DFT results

- silver (Fm-3m), nitrogen interstitial (N_i), p(NH3) = p(H2) = 1 bar, assuming no compound formation: r²SCAN+rVV10 on rescaled r²SCAN geometries (remark: the same calculation in r2SCAN missed its lab check on heats of solution) log10 of the nitrogen solubility (atoms per host atom) at 100 °C -48.6, log10 of the nitrogen solubility (atoms per host atom) at 400 °C -26.2, log10 of the nitrogen solubility (atoms per host atom) at 800 °C -15.6
- ditungsten carbide (P-31m), nitrogen interstitial (N_i), N_C plus the kicked-out C atom, p_NH3 = p_H2 = 1 bar, competing compounds not considered: r²SCAN (remark: not checked against measurements; the lowest interstitial has a host atom off its site, which may take a high barrier to reach; in the undisturbed crystal it would dissolve less, bind to vacancies more strongly and perhaps move faster) log10 of the nitrogen solubility (atoms per host atom) at 100 °C -20.7, log10 of the nitrogen solubility (atoms per host atom) at 400 °C -10.9, log10 of the nitrogen solubility (atoms per host atom) at 800 °C -6.1